We ran r2SCAN on the recoil ejection of H from the surface of β-Si₃N₄(0001) with surface densities of 6.0 nm⁻² NH₂ and 6.0 nm⁻² NH, further modified by 1.3 nm⁻² of added HF (kick along the outward normal to the H atom and not to its ligands, which has 1 H-F bond to the surface or its ligands and lies 1.54 Å below the highest atom, 1.50 nm² cell at 0 K) and found that its length of its H-F bond to the surface or its ligands (before the kick) is 1.07 Å, its net Bader charge of the kicked hydrogen atom prior to recoil is 0.67 e and its mean Bader charge on the bonded F neighbors before the kick is -0.81 e.